DFT results

CuFeHf2 (space group #123), (110) slab, film thickness 8.8 Å
functional: LDA
computed band-gap energy: 0.0 eV

La3YBi2Sb2 (space group Cmmm)
functional: r²SCAN
computed band-gap energy: 0.0 eV